Computed values

[DD-PBE0 on HSE06 geometries] Ge-I, Cr_i, at the measured lattice, charge +1, spin 5/2, about Td symmetry, nucleus: Ge with 4 Ge at 2.45 Å, 6.19 Å from the atom with the most spin, mean of 12 alike (remark: the isotropic part lacks core polarization): ⁷³Ge isotropic HF parameter a = -0.64 MHz, uniaxial part (A∥ − A_iso)/2 of the Ge-73 hyperfine tensor = -0.03 MHz